pristine Si<sub>0.5</sub>Ge<sub>0.5</sub>(100) with buckled dimers in a p(2×2) arrangement, surface Ge atom (bonded to Si and 3 Ge, and to W of the adsorbate; 1.7 Å below the adsorbate-free surface's top heavy atom) beside reacted WF6 (split into F5W (on Ge and Si) and F (on Si)), areal coverage of 0.82 per square nanometer by HSE06 ΔSCF on r2SCAN+rVV10 geometries (remark: its lab check passed, but had no case like this; one random arrangement of the alloy; a 3p hole stands in for the 3d one; other products may be lower; less sure, as electrons probably drifted into a level that the hole pulls down) => core-level Ge 3d5/2 binding energy (from the vacuum level of the adsorbate-free surface, calibrated to one measured line) 34.13 eV, core-level Ge 3d5/2 binding-energy shift (relative to the substrate's own line) 0.19 eV
p(2×2) asymmetric-dimer reconstruction of clean Ge(100), surface Ge atom (bonded to 3 Ge, and to N of the adsorbate; 0.7 Å below the adsorbate-free surface's top heavy atom) beside intact adsorbed NH3, areal coverage of 0.78 per square nanometer by PBEsol ΔSCF on r2SCAN+rVV10 geometries (remark: a 3p hole stands in for the 3d one) => core-level Ge 3d5/2 binding energy (from the vacuum level of the adsorbate-free surface, calibrated to one measured line) 34.24 eV, core-level Ge 3d5/2 binding-energy shift (relative to the substrate's own line) 0.42 eV